| Formula | Symmetry | Theory | Enthalpy of formation [eV per atom] |
|---|---|---|---|
| cubic intermetallic VPt | No. 221 | DFT (PBE) | -0.23 |
| tetragonal cesium cadmium tin selenide (Cs2CdSnSe4) | No. 121 | HSEsol | -0.95 |
| cubic intermetallic Pd6PtAl | No. 225 | DFT (PBE) | -0.33 |
| Li5BiO5 | C2/m | r2SCAN meta-GGA | -1.77 |